DFT results

DFT-HSE06 run on (100)-oriented GeSc2Te4 surface in I-4m2, no. 119, film thickness 11.6 Å finished: electron affinity = 3.99 eV
r²SCAN+D4 run on (010)-oriented BiBa2SbO6 surface in C2/m, no. 12, film thickness 12.0 Å finished: ionization energy = 5.22 eV
DFT (LDA) run on La6As2P3S in P-1, no. 2, Se atom occupying a P lattice site (site 2 of 2), 1 out of 9 finished: density of states within about 0.4 eV of the Fermi level = 0.236 states/eV per atom
DFT-HSE06 run on ZnAu3Y3Mg2 in Cm, no. 8, neutral Au vacancy (next to 2 Mg, 6 Y and 1 Zn), calculated in a cell of 27 atoms finished: density of states within about 0.4 eV of the Fermi level = 0.586 states/eV per atom
DD-r²SCANH run on GaAuSe2 in P4_2/m, no. 84 finished: theoretical widest gap near the Fermi level = 3.718 eV, theoretical gap between filled and empty levels = 3.718 eV
DFT-HSE06 run on LaCoNiP2 in I-4m2 (remark: doubtful: it includes the strain energy of another functional's geometry) finished: formation energy = -1.04 eV/atom
DFT-HSE06 run on (010)-oriented AlAu6Y surface in C2/m, no. 12, film thickness 6.5 Å finished: theoretical band gap = 0.00 eV
optB88-vdW run on (110)-oriented CuRuMo2 surface in P4mm, no. 99, film thickness 6.7 Å (remark: doubtful: it includes the strain energy of another functional's geometry) finished: surface energy = 2.38 J/m2